formula & theory & remark & log10 of the rate constant of the forward reaction in s⁻¹ at 200 °C & log10 of the rate constant of the forward reaction in s⁻¹ at 300 °C & log10 of the rate constant of the forward reaction in s⁻¹ at 400 °C & log10 k_b (s⁻¹ per site, unit coverages) at 300 °C \\
\hline
Al(N(CH₃)₂)F* → AlF* + N(CH₃)₂* on the Al/Ru-terminated RuAl(110) surface & harmonic transition-state theory on RPBE//rev-vdW-DF2 & - & 5.8 & 6.9 & 7.7 & 10.2 \\
CH₃CC(ads) → CH₂CC(ads) + H(ads) on Al-terminated NiAl(100) & harmonic transition-state theory on optB88-vdW//rev-vdW-DF2 & the same calculation in rev-vdW-DF2 missed its lab check on barriers & 1.0 & 3.0 & 4.4 & -0.4 \\